Computed values

MnO6WZn [P42nm] by r2SCAN+U and HSE06 → ε(0) 27.0
gamma′-O5V2 by r²SCAN → avg. on-site spring constant k of V 652 N/m, avg. on-site spring constant k of O 254 N/m
LiRhS4 [P21/c], for T = 600 K by r²SCAN → phonon thermal conductivity (κ_ph) 6.9 W/mK, lattice contribution to thermal conductivity in the isotopically pure limit 6.9 W/mK, lattice thermal conductivity including grain-boundary scattering (100 nm grains) 5.1 W/mK, lattice contribution to the thermal diffusivity 2.8 mm²/s, isochoric volumetric heat capacity 2.47 MJ/(m³ K), heat-capacity-weighted phonon–phonon linewidth in per cent of frequency 4.8
HfTeSe [C2/m], at 600 K by r2SCAN+rVV10 → median group velocity of heat-carrying phonons along the direction of lowest thermal conductivity 1.1 km/s, median lifetime of heat-carrying phonons along the direction of lowest thermal conductivity 34 ps